Simulation summary

CsIrF6 in P-1, no. 2 was studied in r2SCAN meta-GGA, where its net magnetic moment equals 0.00 μB/atom. CoRh2Ir in Pmmm, no. 47 was studied in r2SCAN meta-GGA, where its net magnetic moment equals 0.00 μB/atom.